Calculated properties

## ordered Na1.5Li0.5SrO2 (space group Cm, no. 8), (100) biaxial strain, ε = +2%
PBEsol results
atomic volume: 15 A^3/atom

## Al1 Sc1 Zr2 (space group P4/mmm, no. 123)
PBEsol results
atomic volume: 20 A^3/atom

## Al3 Ir1 Ni1 Rh1 Zr3 (space group P-6, no. 174)
WC results
atomic volume: 17 A^3/atom

## NbRhBi (space group F-43m)
HISS results
atomic volume: 20 A^3/atom